Relaxed structures from a DFT study of these cases:
- an As vacancy with added 2 H near the interface of Al2O3 on cation-terminated In0.5Ga0.5As(001)
- an As vacancy near the interface of Al2O3 on cation-terminated In0.5Ga0.5As(001)

They can include metastable forms and reference structures, such as a clean host or a free molecule. Learned potentials proposed many of the starting structures, and made any amorphous part.

A periodic cell (Al58As47Ga28H4In28O98, charge +3), relaxed in HSE06:
263
Lattice="11.849 0 0 0 11.7451 0 0.4268 0.5867 31.418" pbc="T T T"
In 6.503 5.66 0.017
In 0.495 0.117 0.066
Ga 9.083 3.16 0.092
O 7.879 10.603 0.146
Ga 2.665 3.33 0.239
In 11.424 6.621 0.28
In 6.145 0.061 0.482
Ga 2.917 9.165 0.824
Ga 8.976 9.283 0.855
As 4.4 4.744 1.521
As 7.655 1.821 1.662
As 10.265 4.72 1.661
As 1.693 1.678 1.827
As 1.551 7.477 1.823
As 7.534 7.471 1.751
As 10.568 10.786 1.88
As 4.429 10.617 2.002
In 0.054 3.223 3.104
In 5.938 3.272 3.068
Ga 9.037 0.377 3.208
Ga 3.114 6.092 3.172
Ga 8.893 6.077 3.235
In 6.004 8.962 3.275
In 0.097 9.122 3.303
Ga 3.021 0.347 3.382
As 1.695 4.641 4.617
As 7.648 10.541 4.608
As 4.482 1.799 4.709
As 10.328 1.842 4.709
As 7.531 4.63 4.69
As 4.349 7.591 4.731
As 10.314 7.579 4.665
As 1.696 10.548 4.788
In 6.058 0.245 6.1
In 11.899 0.308 6.135
Ga 3.047 3.221 6.121
In 0.109 6.131 6.085
In 5.991 6.137 6.146
Ga 8.972 9.08 6.104
Ga 8.933 3.228 6.163
Ga 3.043 9.081 6.208
As 7.604 1.719 7.636
As 1.679 1.758 7.604
As 4.399 4.669 7.621
As 10.344 4.689 7.597
As 1.656 7.598 7.633
As 7.595 7.628 7.601
As 10.319 10.55 7.603
As 4.446 10.56 7.62
Ga 3.055 0.289 9.028
Ga 3.04 6.132 9.048
Ga 8.98 6.159 9.024
Ga 8.975 0.257 9.077
In 5.988 3.189 9.057
In 11.91 3.197 9.057
In 6.01 9.08 9.077
In 11.897 9.079 9.057
As 1.663 4.678 10.536
As 7.613 4.676 10.501
As 4.413 7.57 10.539
As 1.653 10.588 10.497
As 4.403 1.729 10.562
As 10.352 1.722 10.578
As 10.34 7.58 10.555
As 7.599 10.544 10.565
Ga 3.01 9.085 11.867
In 6.04 0.304 12.013
In 11.977 0.289 12.048
Ga 3.013 3.211 11.951
Ga 8.963 3.222 11.962
In 6.047 6.122 11.984
In 11.94 6.113 12.013
Ga 8.958 9.043 11.965
As 4.373 10.496 13.341
As 10.353 10.479 13.424
As 7.6 1.833 13.497
As 4.437 4.592 13.481
As 10.332 4.661 13.514
As 7.616 7.58 13.501
As 1.62 7.705 13.466
As 1.723 1.813 13.578
Ga 3.357 6.441 14.551
In 5.951 9.088 14.823
Ga 3.067 11.903 14.835
Ga 8.985 11.99 14.765
In 11.712 3.002 14.979
Ga 8.995 6.146 14.988
In 11.771 9.003 15.043
In 5.991 3.21 15.085
As 7.557 10.628 16.166
As 4.668 1.3 16.348
As 1.561 10.621 16.309
As 4.494 7.52 16.397
As 10.331 1.423 16.523
As 7.684 4.591 16.538
As 10.359 7.441 16.646
In 11.538 4.969 17.426
Ga 2.971 9.076 17.49
Ga 8.784 9.089 17.529
In 6.475 6.485 17.828
Ga 8.912 2.835 17.93
In 0.401 0.4 18.111
In 6.479 11.988 18.132
Ga 3.451 1.951 18.237
O 1.693 7.683 18.202
O 7.356 8.241 18.446
H 2.315 6.969 18.482
O 1.634 2.05 18.672
H 9.974 3.842 18.674
O 7.944 1.587 18.955
O 4.384 3.316 19.047
O 3.369 9.945 18.966
O 8.771 10.25 19.077
H 1.868 5.065 19.611
O 3.224 5.916 19.594
O 4.098 0.859 19.653
Al 0.891 8.242 19.693
O 5.962 10.592 19.731
O 0.974 4.631 19.818
Al 4.578 4.827 19.845
O 5.98 5.919 19.781
O 11.334 9.239 19.773
Al 7.294 9.399 19.821
O 11.673 11.723 20.029
Al 4.157 10.883 20.146
Al 1.243 2.854 20.2
Al 10.177 10.682 20.154
O 11.832 7.021 20.631
Al 8.04 1.518 20.802
Al 4.468 2.3 20.761
O 11.482 2.572 20.799
O 2.248 8.32 20.834
O 6.32 2.241 20.938
O 9.599 0.549 21.128
Al 3.122 6.851 21.082
O 2.676 2.961 21.192
O 7.167 8.279 21.216
Al 0.485 5.541 21.347
Al 6.217 6.754 21.377
Al 10.898 8.409 21.441
O 9.508 9.607 21.421
O 8.601 3.156 21.493
O 4.801 4.071 21.451
Al 11.425 0.892 21.696
O 3.242 10.634 21.743
Al 10.311 3.319 21.976
Al 6.768 3.72 21.973
O 2.142 5.688 22.038
O 4.582 6.957 21.983
O 7.397 11.965 21.967
O 4.383 1.141 22.225
O 10.944 4.957 22.232
O 1.291 0.975 22.368
O 6.957 5.486 22.364
Al 2.16 9.292 22.355
Al 3.09 4.126 22.535
O 9.838 7.437 22.492
Al 8.436 8.613 22.549
O 0.334 9.122 22.477
Al 6.048 1.072 22.714
Al 2.89 12.069 22.849
Al 9.007 11.532 22.854
O 10.881 11.46 23.028
O 11.056 2.314 23.219
O 6.568 2.707 23.399
Al 10.252 6.094 23.542
O 2.868 8.124 23.541
O 1.612 3.789 23.636
O 8.565 10.006 23.704
Al 1.104 2.078 23.817
O 4.183 4.799 23.753
Al 11.848 10.271 23.818
Al 3.813 6.607 23.894
O 7.6 7.735 23.865
O 8.886 1.224 23.966
O 1.848 10.395 23.974
Al 7.234 6.045 24.086
O 8.934 5.212 24.246
O 6.244 0.476 24.437
O 2.826 1.312 24.361
O 11.767 6.401 24.417
Al 7.386 1.804 24.662
O 5.325 6.88 24.731
Al 1.188 5.16 24.763
Al 10.342 1.723 24.943
Al 2.434 9.02 25.018
Al 8.196 8.976 25.136
O 12.119 1.481 25.237
O 11.058 9.599 25.225
Al 5.069 4.617 25.278
O 6.809 4.804 25.261
O 2.632 6.013 25.252
O 6.396 9.585 25.426
O 9.514 7.588 25.532
Al 8.564 4.186 25.731
Al 11.435 7.822 25.706
O 10.283 3.415 25.769
Al 3.712 1.472 25.914
Al 5.432 8.207 25.928
Al 6.119 11.249 25.923
O 4.654 3.02 25.987
O 7.882 2.567 26.1
O 1.283 8.368 26.147
O 3.751 8.811 26.134
O 9.771 0.541 26.294
O 1.064 4.352 26.328
O 4.603 11.832 26.566
O 8.64 9.731 26.706
Al 10.32 10.549 26.713
Al 0.755 1.092 26.86
O 4.548 5.373 26.889
Al 2.644 5.146 27.049
O 11.18 6.619 27.047
O 2.412 1.52 27.138
Al 11.441 3.716 27.112
Al 9.414 6.695 27.059
O 6.638 7.487 27.063
O 12.114 11.216 27.055
O 6.976 12.107 27.246
O 8.762 5.086 27.263
Al 8.494 1.322 27.414
Al 2.629 8.154 27.54
Al 4.873 3.692 27.762
O 11.562 2.114 27.872
O 1.948 6.519 27.967
Al 7.675 8.866 28.047
Al 5.644 6.358 28.1
O 3.125 3.849 28.219
O 10.858 9.487 28.21
O 4.22 7.616 28.299
O 6.099 9.721 28.421
Al 5.439 12.162 28.395
O 4.928 2.133 28.504
O 6.293 4.646 28.452
Al 12.144 6.256 28.453
O 8.902 7.502 28.471
O 8.821 2.716 28.552
O 1.995 9.57 28.637
Al 0.396 10.452 28.612
Al 8.033 4.261 28.732
O 11.782 4.544 28.695
Al 3.096 1.988 28.781
O 9.26 12.1 28.852
Al 10.599 1.44 29.249
O 3.735 11.939 29.157
Al 5.21 8.585 29.393
Al 10.027 8.511 29.467
O 8.475 9.541 29.519
O 6.17 7.122 29.733
O 11.474 7.23 29.684
Al 3.047 10.497 29.739
O 11.788 11.806 29.712
Al 8.095 11.19 29.805
O 1.726 2.166 29.923
O 6.534 12.046 29.858
Al 0.645 3.572 30.038
O 8.312 4.783 30.449
O 4.183 9.38 30.546
O 10.897 2.718 30.57
H 4.134 3.27 30.684
O 1.497 4.677 31.085
O 10.457 8.812 31.196
O 2.149 10.78 31.22

A periodic cell (Al58As47Ga28H4In28O98, charge +3), relaxed in HSE06:
263
Lattice="11.849 0 0 0 11.7451 0 0.4268 0.5867 31.418" pbc="T T T"
In 6.518 5.657 0.013
In 0.508 0.112 0.063
Ga 9.095 3.155 0.084
O 7.89 10.597 0.138
Ga 2.677 3.328 0.231
In 11.436 6.615 0.272
In 6.157 0.057 0.473
Ga 2.929 9.163 0.821
Ga 8.989 9.279 0.847
As 4.41 4.745 1.51
As 7.664 1.82 1.652
As 10.273 4.718 1.652
As 7.544 7.471 1.743
As 1.704 1.679 1.819
As 1.56 7.476 1.815
As 10.577 10.785 1.871
As 4.438 10.62 1.994
In 0.062 3.223 3.094
In 5.946 3.272 3.058
Ga 9.045 0.378 3.198
Ga 3.124 6.093 3.161
Ga 8.903 6.078 3.226
In 6.013 8.963 3.265
In 0.105 9.122 3.295
Ga 3.03 0.349 3.375
As 1.702 4.643 4.604
As 7.655 10.544 4.596
As 4.488 1.803 4.699
As 10.334 1.846 4.698
As 7.536 4.633 4.678
As 4.356 7.595 4.719
As 10.32 7.582 4.656
As 1.702 10.552 4.777
In 6.064 0.247 6.088
In 11.904 0.312 6.124
Ga 3.053 3.226 6.109
In 0.116 6.131 6.071
In 5.997 6.142 6.134
Ga 8.976 9.084 6.093
Ga 8.939 3.232 6.151
Ga 3.049 9.086 6.195
As 7.609 1.725 7.621
As 1.682 1.766 7.591
As 4.403 4.676 7.607
As 10.346 4.696 7.585
As 1.662 7.6 7.616
As 7.597 7.637 7.589
As 4.45 10.565 7.607
As 10.32 10.558 7.59
Ga 3.061 0.298 9.011
In 5.994 3.197 9.039
In 11.909 3.203 9.043
Ga 3.046 6.14 9.036
Ga 8.983 6.17 9.013
In 11.895 9.077 9.033
Ga 8.974 0.264 9.067
In 6.011 9.086 9.069
As 4.411 1.739 10.544
As 1.66 4.69 10.516
As 7.609 4.691 10.486
As 4.416 7.574 10.531
As 10.335 7.595 10.543
As 1.658 10.582 10.464
As 10.346 1.735 10.566
As 7.598 10.552 10.555
Ga 3.02 3.227 11.921
Ga 8.953 3.242 11.948
Ga 3.007 9.089 11.853
In 6.044 0.318 12.003
In 11.966 0.263 12.002
In 6.052 6.134 11.986
In 11.946 6.134 11.992
Ga 8.95 9.051 11.965
As 4.373 10.506 13.319
As 10.34 10.496 13.419
As 1.731 1.79 13.514
As 7.602 1.85 13.49
As 4.43 4.602 13.472
As 10.313 4.712 13.502
As 7.631 7.575 13.507
As 1.601 7.733 13.454
Ga 3.334 6.457 14.523
In 11.614 2.895 14.777
In 5.969 9.112 14.793
Ga 3.054 11.897 14.815
Ga 8.987 12.014 14.777
In 5.989 3.221 15.081
Ga 9.014 6.172 15.052
In 11.726 9.001 15.051
As 7.543 10.657 16.165
As 4.641 1.311 16.322
As 1.538 10.633 16.281
As 4.464 7.566 16.354
As 10.347 1.48 16.532
As 7.677 4.597 16.552
As 10.403 7.416 16.695
Ga 2.943 9.1 17.479
Ga 8.785 9.081 17.46
In 6.391 6.494 17.776
Ga 8.878 2.813 17.965
In 0.412 0.415 18.096
In 6.414 11.982 18.125
Ga 3.455 1.954 18.232
O 1.691 7.713 18.191
H 2.277 6.957 18.415
O 7.336 8.228 18.389
O 1.65 2.041 18.683
O 7.906 1.521 18.942
O 4.403 3.307 19.042
H 9.749 3.702 18.951
O 3.314 9.975 18.961
O 8.781 10.197 19.066
In 9.656 6.016 19.312
O 4.141 0.85 19.632
H 1.811 5.053 19.594
O 3.25 5.921 19.585
Al 0.915 8.23 19.699
O 5.941 10.55 19.712
Al 4.589 4.821 19.837
O 5.996 5.911 19.762
O 11.339 9.201 19.794
Al 7.284 9.374 19.77
O 0.966 4.613 19.893
O 11.677 11.691 20.004
Al 10.174 10.66 20.134
Al 4.151 10.874 20.138
Al 1.251 2.858 20.202
O 11.855 7.002 20.663
Al 8.044 1.496 20.787
Al 4.486 2.292 20.754
O 11.497 2.537 20.811
O 2.263 8.309 20.846
O 6.334 2.235 20.937
O 9.61 0.534 21.112
Al 3.158 6.848 21.067
O 2.698 2.94 21.192
O 7.205 8.26 21.179
O 4.817 4.067 21.446
Al 0.542 5.524 21.403
Al 6.238 6.742 21.358
O 9.54 9.621 21.445
O 8.615 3.139 21.494
Al 10.933 8.435 21.479
Al 11.443 0.861 21.67
O 3.255 10.63 21.742
Al 10.328 3.294 21.981
Al 6.784 3.705 21.972
O 4.614 6.965 21.976
O 7.408 11.949 21.957
O 2.198 5.702 22.068
O 4.399 1.129 22.216
O 10.949 4.949 22.223
O 6.979 5.476 22.349
O 1.301 0.956 22.366
Al 2.191 9.287 22.364
Al 3.122 4.111 22.53
O 9.852 7.428 22.476
Al 8.446 8.613 22.536
O 0.369 9.122 22.504
Al 6.063 1.059 22.708
Al 9.025 11.516 22.838
Al 2.905 12.068 22.849
O 10.901 11.453 23.021
O 11.072 2.317 23.237
O 6.582 2.694 23.398
Al 10.258 6.093 23.549
O 2.901 8.127 23.549
O 1.618 3.788 23.614
O 8.574 9.998 23.699
Al 1.106 2.073 23.807
O 4.207 4.784 23.752
O 7.613 7.726 23.847
Al 11.881 10.288 23.834
Al 3.826 6.592 23.881
O 8.903 1.206 23.957
O 1.881 10.401 23.986
Al 7.238 6.038 24.078
O 8.942 5.203 24.239
O 6.26 0.462 24.43
O 2.84 1.323 24.352
O 11.787 6.394 24.401
Al 7.405 1.786 24.654
O 5.342 6.867 24.72
Al 1.206 5.15 24.757
Al 10.356 1.714 24.939
Al 2.462 9.019 25.024
Al 8.208 8.967 25.125
O 12.135 1.463 25.232
O 2.649 6.002 25.244
O 11.077 9.598 25.223
Al 5.085 4.609 25.279
O 6.824 4.796 25.256
O 6.409 9.574 25.418
O 9.535 7.575 25.509
Al 8.575 4.176 25.725
Al 11.457 7.82 25.698
O 10.296 3.406 25.767
Al 3.725 1.469 25.908
Al 5.449 8.194 25.918
Al 6.131 11.238 25.918
O 4.669 3.014 25.988
O 7.897 2.556 26.09
O 1.303 8.363 26.142
O 3.772 8.799 26.144
O 9.783 0.532 26.291
O 1.078 4.34 26.32
O 4.615 11.826 26.556
O 8.655 9.715 26.697
Al 10.332 10.542 26.711
Al 0.771 1.083 26.857
O 4.561 5.368 26.886
Al 2.659 5.137 27.043
O 11.197 6.615 27.034
Al 9.43 6.688 27.045
O 2.426 1.514 27.132
Al 11.455 3.705 27.106
O 6.649 7.476 27.057
O 12.13 11.207 27.054
O 6.989 12.097 27.239
O 8.775 5.081 27.254
Al 8.505 1.316 27.41
Al 2.646 8.143 27.543
Al 4.886 3.685 27.762
O 11.576 2.105 27.867
O 1.96 6.509 27.96
Al 7.686 8.856 28.04
Al 5.655 6.352 28.1
O 3.138 3.842 28.215
O 10.87 9.481 28.206
O 4.23 7.602 28.311
Al 12.155 6.248 28.445
O 6.109 9.712 28.411
Al 5.451 12.155 28.388
O 4.941 2.127 28.501
O 8.825 2.711 28.545
O 6.304 4.641 28.45
O 8.918 7.495 28.456
O 2.009 9.56 28.637
Al 0.41 10.443 28.61
Al 8.045 4.258 28.725
O 11.793 4.537 28.686
Al 3.109 1.981 28.776
O 9.273 12.094 28.848
O 3.746 11.931 29.148
Al 10.617 1.428 29.246
Al 5.226 8.58 29.392
Al 10.038 8.503 29.459
O 8.486 9.532 29.51
O 6.194 7.122 29.727
O 11.484 7.222 29.675
Al 3.061 10.491 29.735
O 11.802 11.797 29.71
Al 8.107 11.182 29.798
O 1.737 2.159 29.916
O 6.545 12.037 29.85
Al 0.657 3.565 30.03
O 8.326 4.782 30.441
O 4.199 9.378 30.544
O 10.909 2.712 30.562
H 4.146 3.265 30.677
O 1.509 4.673 31.074
O 10.469 8.807 31.187
O 2.162 10.777 31.215

A periodic cell (Al58As47Ga28H4In28O98, charge +2, net moment 1 μB), relaxed in HSE06:
263
Lattice="11.849 0 0 0 11.7451 0 0.4268 0.5867 31.418" pbc="T T T"
In 6.504 5.661 0.022
In 0.495 0.115 0.072
Ga 9.084 3.159 0.091
O 7.875 10.601 0.144
Ga 2.669 3.329 0.241
In 11.421 6.625 0.281
In 6.144 0.064 0.481
Ga 2.917 9.168 0.829
Ga 8.974 9.284 0.856
As 4.398 4.749 1.519
As 7.653 1.826 1.659
As 10.262 4.723 1.658
As 1.691 1.683 1.827
As 1.548 7.482 1.822
As 7.531 7.476 1.75
As 10.564 10.79 1.878
As 4.427 10.625 2.002
In 0.052 3.23 3.107
In 5.936 3.279 3.071
Ga 9.034 0.384 3.21
Ga 3.11 6.097 3.174
Ga 8.891 6.084 3.237
In 6.002 8.97 3.278
In 0.094 9.129 3.306
Ga 3.018 0.354 3.386
As 1.69 4.65 4.616
As 7.644 10.552 4.605
As 4.476 1.808 4.706
As 10.324 1.853 4.706
As 7.525 4.641 4.688
As 4.344 7.599 4.725
As 10.308 7.589 4.661
As 1.69 10.557 4.787
In 6.053 0.255 6.103
In 11.895 0.321 6.141
Ga 3.042 3.231 6.125
In 0.102 6.142 6.088
Ga 8.967 9.091 6.106
Ga 8.93 3.241 6.165
In 5.983 6.147 6.151
Ga 3.036 9.088 6.21
As 7.598 1.736 7.626
As 1.673 1.772 7.603
As 4.389 4.68 7.619
As 10.335 4.706 7.596
As 1.648 7.608 7.63
As 7.586 7.644 7.594
As 4.438 10.57 7.612
As 10.313 10.563 7.598
Ga 3.051 0.299 9.032
Ga 8.968 6.179 9.031
Ga 8.971 0.278 9.076
In 5.987 3.206 9.059
In 11.908 3.221 9.062
Ga 3.023 6.136 9.056
In 6.002 9.095 9.08
In 11.894 9.095 9.058
As 4.406 1.741 10.549
As 1.653 4.692 10.549
As 7.604 4.694 10.499
As 4.4 7.583 10.526
As 10.33 7.605 10.547
As 1.641 10.607 10.493
As 10.337 1.751 10.562
As 7.588 10.569 10.552
Ga 2.998 9.096 11.861
In 6.036 0.324 12.021
In 11.965 0.331 12.04
Ga 2.998 3.192 11.959
Ga 8.967 3.254 11.978
In 6.027 6.135 11.983
In 11.891 6.109 12.025
Ga 8.946 9.073 11.961
As 4.365 10.507 13.33
As 1.597 7.719 13.439
As 10.329 10.538 13.399
As 7.596 1.853 13.495
As 4.422 4.6 13.47
As 10.341 4.637 13.535
As 7.6 7.602 13.476
As 1.69 1.828 13.564
Ga 3.311 6.436 14.543
Ga 9.027 0.323 14.801
In 5.953 9.113 14.816
Ga 3.046 11.931 14.801
Ga 9.002 6.167 14.939
In 11.765 9.068 14.993
In 6 3.245 15.085
In 11.994 3.316 15.155
As 7.557 10.666 16.146
As 4.65 1.321 16.324
As 1.554 10.651 16.3
As 4.478 7.533 16.37
As 10.379 1.586 16.463
As 7.717 4.606 16.524
As 10.355 7.509 16.567
In 11.446 5.069 17.547
Ga 2.951 9.085 17.467
Ga 8.763 9.098 17.484
In 6.463 6.474 17.79
Ga 8.894 2.804 17.984
In 0.327 0.455 18.063
In 6.432 11.971 18.111
Ga 3.444 1.935 18.231
O 1.69 7.67 18.197
O 7.335 8.236 18.405
H 2.316 6.957 18.457
O 1.641 2.026 18.695
H 9.749 3.761 18.92
O 7.902 1.516 18.955
O 3.347 9.924 18.963
O 4.385 3.292 19.058
O 8.774 10.208 19.078
O 4.111 0.838 19.646
O 3.244 5.9 19.602
H 1.906 5.035 19.654
Al 0.906 8.22 19.698
O 5.946 10.558 19.724
Al 4.598 4.81 19.839
O 5.994 5.907 19.768
O 11.343 9.206 19.786
Al 7.282 9.373 19.788
O 1.024 4.598 19.891
O 11.666 11.697 20.001
Al 10.181 10.646 20.137
Al 4.149 10.86 20.134
Al 1.262 2.826 20.221
O 11.863 7.002 20.659
Al 8.037 1.484 20.79
Al 4.476 2.281 20.757
O 11.496 2.538 20.81
O 2.265 8.304 20.841
O 6.323 2.217 20.951
O 9.603 0.527 21.125
Al 3.147 6.84 21.08
O 2.698 2.925 21.217
O 7.189 8.259 21.197
Al 0.517 5.524 21.375
Al 6.236 6.736 21.36
Al 10.914 8.393 21.447
O 9.533 9.601 21.44
O 8.603 3.123 21.507
O 4.817 4.061 21.45
Al 11.431 0.852 21.663
O 3.241 10.624 21.743
Al 10.319 3.293 21.969
Al 6.783 3.699 21.971
O 4.606 6.952 21.986
O 7.402 11.942 21.97
O 2.179 5.689 22.069
O 4.392 1.122 22.227
O 10.958 4.933 22.234
O 1.289 0.954 22.363
O 6.975 5.47 22.357
Al 2.169 9.279 22.357
Al 3.113 4.108 22.537
O 9.845 7.419 22.492
Al 8.445 8.602 22.54
O 0.347 9.106 22.49
Al 6.057 1.061 22.707
Al 9.018 11.511 22.841
Al 2.895 12.063 22.843
O 10.893 11.451 23.027
O 11.059 2.316 23.237
O 6.575 2.696 23.404
Al 10.265 6.068 23.526
O 2.883 8.119 23.547
O 1.617 3.778 23.631
O 8.569 9.991 23.704
Al 1.092 2.068 23.805
O 4.197 4.785 23.756
Al 11.858 10.264 23.82
Al 3.816 6.591 23.878
O 7.599 7.724 23.858
O 8.894 1.199 23.968
O 1.855 10.386 23.984
Al 7.255 6.029 24.074
O 8.946 5.201 24.247
O 6.25 0.465 24.437
O 2.827 1.309 24.355
O 11.77 6.388 24.416
Al 7.397 1.787 24.656
O 5.318 6.862 24.739
Al 1.194 5.146 24.758
Al 10.348 1.714 24.938
Al 2.44 9.011 25.021
Al 8.196 8.966 25.13
O 12.124 1.47 25.237
O 11.063 9.592 25.226
Al 5.078 4.63 25.283
O 6.82 4.804 25.264
O 2.637 5.998 25.251
O 6.394 9.576 25.425
O 9.512 7.586 25.537
Al 8.569 4.176 25.733
Al 11.435 7.812 25.701
O 10.284 3.405 25.778
Al 3.716 1.474 25.905
Al 5.431 8.196 25.922
Al 6.122 11.243 25.921
O 4.655 3.027 25.99
O 7.885 2.557 26.094
O 1.285 8.357 26.147
O 3.752 8.803 26.145
O 9.776 0.535 26.3
O 1.065 4.344 26.327
O 4.608 11.835 26.563
O 8.638 9.727 26.702
Al 10.321 10.542 26.709
Al 0.761 1.084 26.858
O 4.549 5.374 26.898
Al 2.645 5.141 27.044
O 11.18 6.613 27.046
O 2.416 1.517 27.134
Al 11.445 3.706 27.112
Al 9.413 6.691 27.06
O 6.631 7.485 27.069
O 12.12 11.208 27.057
O 6.98 12.099 27.247
O 8.761 5.082 27.264
Al 8.496 1.319 27.414
Al 2.629 8.146 27.544
Al 4.872 3.69 27.763
O 11.568 2.105 27.874
O 1.947 6.511 27.967
Al 7.671 8.865 28.043
Al 5.639 6.357 28.109
O 3.124 3.845 28.218
O 10.856 9.484 28.209
O 4.214 7.611 28.316
O 6.095 9.721 28.422
Al 5.44 12.159 28.39
O 4.928 2.131 28.505
O 8.809 2.715 28.55
O 6.289 4.645 28.459
Al 12.142 6.25 28.453
O 8.9 7.5 28.47
O 1.995 9.563 28.642
Al 0.397 10.445 28.612
Al 8.03 4.261 28.732
O 11.782 4.538 28.694
Al 3.097 1.984 28.777
O 9.261 12.101 28.858
O 3.734 11.934 29.152
Al 10.611 1.428 29.252
Al 5.211 8.585 29.397
Al 10.024 8.509 29.465
O 8.473 9.541 29.514
O 6.173 7.125 29.737
O 11.472 7.227 29.683
Al 3.047 10.495 29.741
O 11.792 11.797 29.715
Al 8.092 11.19 29.803
O 1.726 2.159 29.919
O 6.531 12.046 29.857
Al 0.649 3.566 30.037
O 8.313 4.785 30.447
O 10.899 2.713 30.568
O 4.185 9.383 30.551
H 4.136 3.266 30.684
O 1.502 4.673 31.079
O 10.455 8.815 31.192
O 2.15 10.782 31.221
